Computed values

formula, space group, system, method, remark, result
HfO2, Pca21, "interstitial O, net spin 1 μB at charge -1 and 0 μB at charge -2", DD-r²SCAN, "one charge is never the lowest (negative U); from an extrapolated curve; such barriers missed their lab check, and real ones can be far lower", classical barrier for hole capture at charge state -2 (configuration-coordinate diagram) 0.13 eV
cubic Co, Fm3̄m, "Mn_Co-N_i pair, cell with 108 lattice sites, defect–defect distance 1.91 Å, 4 bridging host atoms, N 5-fold coordinated to Co", DFT (r2SCAN), the functionals find different magnetic states, Mn magnetic moment 3.21 Bohr magnetons; N magnetic moment 0.09 Bohr magnetons
free-standing (011) slab of polar orthorhombic (Pca21) ZrO₂ with 8 cation layers, -, "polar c axis, 3 O replaced with F (2 F per O) on each face of a 38 Å² surface cell", r²SCAN+rVV10, not checked against measurements; includes the effect of the field from its faces' net charge, "surface excess stress per side of the slab, parallel to the 5.27 Å cell axis (negative if compressive) -1.05 N/m; excess stress per surface transverse to the 5.27 Å cell edge (positive values tensile) -1.51 N/m; magnitude of the excess shear stress per face along the 5.27 Å cell edge 0.03 N/m"
hafnon (HfO₄Si), -, "Va_O-Va_Hf associate, charge 0, atom: Hf with 7 O at 1.97 to 2.22 Å, 3.7 Å from the defect", PBEsol ΔSCF on r²SCAN geometries, "such values missed their lab check, which had only other elements; the frozen core may make Hf's shifts 10 to 20% too large", "EB(Hf 4f) − EB(Hf 4f, perfect crystal) -0.30 eV"
the aqueous equilibrium [Ga(C10H12N2O8)]⁻ + H2O ⇌ [Ga(C10H12N2O8)(OH)]²⁻ + H⁺, -, "ligand, in any protonation state: ethylenediaminetetraacetate", ωB97M-V/SMD//B3LYP-D4 with no outer waters and a literature proton hydration energy, this method missed its lab check; the method's mean absolute error on like measurements is 4.1 log units, pK_a at 25 °C 10.9; standard reaction free energy ΔG° at 25 °C 62.2 kJ/mol
CH₃C(C)CH(ads) → CH₃CC(ads) + CH(ads) on Al/Cu-terminated θ CuAl₂(101), -, -, optB88-vdW//rev-vdW-DF2, the same calculation in rev-vdW-DF2 missed its lab check, reaction barrier measured from the adsorbed reactant 1.59 eV
Al(CH₃)₃ adsorbed on the Al/Ru-terminated RuAl(110) surface, -, -, r²SCAN+rVV10//rev-vdW-DF2, the same calculation in rev-vdW-DF2 missed its lab check on binding energies; the slab's lower magnetic state isn't used, Gibbs free energy change on adsorption (harmonic) at 200 °C and 10 Pa -0.75 eV; Gibbs free energy change on adsorption (harmonic) at 300 °C and 10 Pa -0.47 eV; Gibbs free energy change on adsorption (harmonic) at 400 °C and 10 Pa -0.19 eV
reaction Hf(CH3)Cp2* → Hf(CH3)(Cp)* + (Cp)* on Hf/N-terminated HfN(100), -, -, r²SCAN+rVV10//rev-vdW-DF2, the same calculation in rev-vdW-DF2 missed its lab check, reaction barrier measured from the adsorbed reactant 1.09 eV